First-principles data

compound & symmetry & system & functional & result \\
\hline
Al4P8Si3 & P3m1, trigonal & - & DD-RSH-CAM & computed minimum direct energy gap less the fundamental gap with the dielectric-dependent range-separated hybrid DD-RSH-CAM 0.08 eV \\
Mo3O8Zr & P-3m1, trigonal & - & HSE06 hybrid DFT & computed E_g^dir 1.76 eV \\
As7Pt2Rh12 & R-3, rhombohedral & (3-1-21) surface plane & r2SCAN meta-GGA & surface energy σ 1.5 J m⁻² \\
N20Ti19 & I4/m, tetragonal & - & r2SCAN meta-GGA & D_calc 5.25 g/cc; E_hull (compound itself excluded from the hull) -1 meV atom⁻¹; cohesive energy per atom 6.65 eV/atom; N(E_F) 0.38 per eV per atom \\